Computed values

With r²SCAN, we obtain for Ag16Hg8Ge7RuS32 (P1) a shear modulus of 15 GPa and a modulus of elasticity in tension of 42 GPa.
Calculations on the lithium copper fluoride LiCu2F5 (C2/c, No. 15) with r²SCAN yield a shear modulus of 30 GPa and a modulus of elasticity in tension of 80 GPa.
With r²SCAN, we obtain for intermetallic Tb4PtGa12 (Im-3m, No. 229) a shear modulus of 62 GPa and a modulus of elasticity in tension of 152 GPa.
With GGA-PBEsol, we obtain for the copper aluminum arsenide CuAl35As36 (P-3m1, No. 164) a shear modulus of 36 GPa and a modulus of elasticity in tension of 95 GPa.
Calculations on intermetallic LiPd7 (Fm-3m, No. 225) with r²SCAN yield a shear modulus of 58 GPa and a modulus of elasticity in tension of 156 GPa.
With r²SCAN+rVV10, we obtain for LuPt2Cu3 (R3m) a shear modulus of 66 GPa and a modulus of elasticity in tension of 174 GPa.
With r²SCAN, we obtain for WRh2Zn (I4/mmm) a shear modulus of 92 GPa and a modulus of elasticity in tension of 246 GPa.
Calculations on intermetallic Pt2In3 (P-3m1, No. 164) with r²SCAN yield a shear modulus of 47 GPa and a modulus of elasticity in tension of 126 GPa.
With r²SCAN, we obtain for CaMg3O4 (Cmmm) a shear modulus of 108 GPa and a modulus of elasticity in tension of 262 GPa.
With r²SCAN, we obtain for the lanthanum gallium antimonide La5Ga2Sb2 (Cmce, No. 64) a shear modulus of 20 GPa and a modulus of elasticity in tension of 52 GPa.
Calculations on the indium hafnium oxide In2HfO5 (Cmcm, No. 63) with r²SCAN yield a shear modulus of 55 GPa and a modulus of elasticity in tension of 148 GPa.
With r²SCAN+rVV10, we obtain for intermetallic YPd (Cmcm, No. 63) a shear modulus of 29 GPa and a modulus of elasticity in tension of 80 GPa.
Calculations on the calcium nickel germanide Ca3Ni2Ge7 (Cmmm, No. 65) with r²SCAN yield a shear modulus of 36 GPa and a modulus of elasticity in tension of 94 GPa.
Calculations on the silver magnesium gallium selenide AgMgGaSe3 (I-42d, No. 122) with r²SCAN+rVV10 yield a shear modulus of 17 GPa and a modulus of elasticity in tension of 47 GPa.
Calculations on the yttrium gold silicide YAu2Si2 (I4/mmm, No. 139) with GGA-PBEsol yield a shear modulus of 50 GPa and a modulus of elasticity in tension of 132 GPa.
Calculations on the lanthanum molybdenum oxide LaMoO4 (P21/c, No. 14) with r²SCAN yield a shear modulus of 53 GPa and a modulus of elasticity in tension of 141 GPa.